DFT results

When a substitutional Ga atom paired with a substitutional Zn atom (GaSi–ZnSi) in silicon (Si) (net magnetization 1 μB (q = 0), 0 μB (q = -1)) is calculated with DD-r²SCAN (remark: depends on the cell's size; such values missed their lab check), the Franck–Condon relaxation energy in charge state 0 after a vertical transition from charge state -1 is 0.03 eV, the Huang–Rhys factor in charge state 0, starting from the geometry of charge state -1 is 1.6, the effective phonon energy at charge 0, 0/-1 configuration coordinate is 21 meV, the Franck–Condon relaxation energy in charge state -1 after a vertical transition from charge state 0 is 0.06 eV, the Huang–Rhys factor in charge state -1, starting from the geometry of charge state 0 is 2.4 and the effective phonon energy at charge -1, 0/-1 configuration coordinate is 26 meV.
We ran HSE06 on Ge on Al's site next to a vacancy of O in alpha-Al2O3 in R-3c (net spin 1 μB at charge -2 and 0 μB at charge -3) (remark: the same atoms are lower as another defect; such values missed their lab check) and found that its Franck–Condon relaxation energy in charge state -2 after a vertical transition from charge state -3 is 1.29 eV, its Huang–Rhys factor in charge state -2, starting from the geometry of charge state -3 is 27, its effective phonon energy at charge -2, -2/-3 configuration coordinate is 38 meV, its Franck–Condon relaxation energy in charge state -3 after a vertical transition from charge state -2 is 1.35 eV, its Huang–Rhys factor in charge state -3, starting from the geometry of charge state -2 is 29 and its effective phonon energy at charge -3, -2/-3 configuration coordinate is 38 meV.